Formula & Symmetry & Case & Theory & Remark & Defect formation energy [eV] \\
\hline
monoclinic ordered Sn$_{0.375}$Si$_{0.125}$Ge$_{0.5}$ & Cm & Sn$_{Si}$ (q = 0), (11-20) biaxial strain ε = -0.5% (indexed on the ordered crystal's axes), 32 atoms per cell, elemental reference states & LDA & doubtful: it includes the strain energy of another functional's geometry & -0.57 \\
hexagonal Ti$_5$Ge$_3$ & P6$_3$/mcm & H$_{i}$ (q = 0), 32-site supercell, μ_Ti at the Ti-rich limit & PBEsol & doubtful: it includes the strain energy of another functional's geometry & -0.66 \\
monoclinic sodium antimonite (NaSbO$_2$) & C2/c & V$_{Sb}$ (q = 0), relative to the pure elements, supercell of 32 atoms & MACE-MPA-0 (machine-learned potential) & - & 1.70 \\
orthorhombic Ge$_2$N$_2$O & Cmc2$_1$ & V$_{O}$ (q = 0), relative to the pure elements, supercell of 30 atoms & SCAN & doubtful: it includes the strain energy of another functional's geometry & 3.35 \\
monoclinic Ti$_3$WSi$_8$ & C2 & V$_{Ti}$ (q = 0) (site 2 of 2), relative to the pure elements, supercell of 36 atoms & PBEsol & - & 2.05 \\
trigonal ordered GaSe$_{0.75}$S$_{0.25}$ & P3m1 & Ga$_{Se}$ (q = 0) (site 1 of 3), relative to the pure elements, supercell of 32 atoms & PBEsol+D3(BJ) & doubtful: it includes the strain energy of another functional's geometry & 2.97 \\
WMoSeTe3 & P3m1 & neutral W-on-Mo antisite, 24-atom cell, from the pure elements & PET-OMat-S (machine-learned potential) & doubtful: it includes the strain energy of another functional's geometry & 0.51 \\
HgZn5Se6 & Pm & neutral Zn vacancy (site 1 of 5), 24-atom cell, from the pure elements & LDA & doubtful: it includes the strain energy of another functional's geometry & 3.27 \\
cubic Ba$_2$ZrTiO$_6$ & Fm-3m & V$_{Ba}$ (q = 0), relative to the pure elements, supercell of 40 atoms & PBE & doubtful: it includes the strain energy of another functional's geometry & 8.33 \\
trigonal Ge$_3$C & P3m1 & V$_{Ge}$ (q = 0) (next to 3 C), 36-site supercell, μ_Ge at the Ge-rich limit & PBE & - & 1.01 \\
monoclinic SnSi$_5$C$_6$ & C2 & Si$_{C}$ (q = 0) (site 3 of 3), relative to the pure elements, supercell of 36 atoms & PBEsol & - & 3.05 \\
rhombohedral Ti$_2$TaNbC$_4$ & R3m & Ti$_{Nb}$ (q = 0), relative to the pure elements, supercell of 32 atoms & MACE-MPA-0 (machine-learned potential) & - & -0.78 \\
rhombohedral Y$_2$PdNiBi$_2$ & R3m & V$_{Bi}$ (q = 0) (4-fold site), relative to the pure elements, supercell of 24 atoms & PBE & doubtful: it includes the strain energy of another functional's geometry & 3.23 \\
delafossite CuRhO$_2$ & R-3m & V$_{Cu}$ (q = 0), biaxially strained by +3% in the (0001) plane, supercell of 28 atoms, pure-element chemical potentials & SevenNet-0 (machine-learned potential) & - & 0.42 \\
zinc-blende zirconium carbide & - & O$_{i}$ (q = 0), 32-site supercell, μ_C at the C-rich limit & PBE & - & -1.84 \\
Sc2InN3 & P21/m & neutral In vacancy, 24-atom cell, from the pure elements & PBEsol & - & 5.02 \\
trigonal WTi$_3$N$_4$ & P-3m1 & V$_{N}$ (q = 0) (next to 6 Ti), relative to the pure elements, supercell of 32 atoms & PET-OMat-S (machine-learned potential) & - & 3.21 \\
orthorhombic PtPdGeSi & Pmc2$_1$ & Pt$_{i}$ (q = 0), relative to the pure elements, supercell of 32 atoms & r²SCAN+SOC & doubtful: it includes the strain energy of another functional's geometry & 1.14 \\
AlBAsSb & R3m & neutral Al-on-B antisite, 28-atom cell, from the pure elements & PBE & - & -2.35 \\
delafossite silver indium oxide & - & F$_{i}$ (q = 0), relative to the pure elements, supercell of 28 atoms & PW91 & doubtful: it includes the strain energy of another functional's geometry & -1.11 \\
MnSbS3 & R-3 & neutral S-on-Sb antisite, 30-atom cell, from the pure elements & rVV10 & - & 1.14 \\
tetragonal SrAu$_2$O$_4$ & I4$_1$/a & V$_{Au}$ (q = 0), relative to the pure elements, supercell of 28 atoms & SevenNet-0 (machine-learned potential) & - & 3.20 \\
In5GaP6 & P3m1 & neutral In interstitial, 36-atom cell, from the pure elements & PBEsol & - & 2.58 \\
Si3Ge2Sn & P3m1 & neutral Si-on-Sn antisite, 24-atom cell, from the pure elements & LDA & doubtful: it includes the strain energy of another functional's geometry & -0.32 \\